Computed values

[PBEsol on r2SCAN geometries] potassium interstitial in amorphous MgAl2O4, charge: +1, configurational average over supercells (remark: not checked against measurements; a learned potential made the glass; a lower path may be missing): activation barrier for moving 10 Å from the ground-state site = 3.33 eV
[LDA on r2SCAN geometries] hexagonal SiC (space group P63mc), double Shockley stacking fault (5,1) on (0001), 6H polytype, Zhdanov symbol read in the direction of the Si-terminated face (remark: not checked against measurements): planar fault energy = 24.7 mJ/m²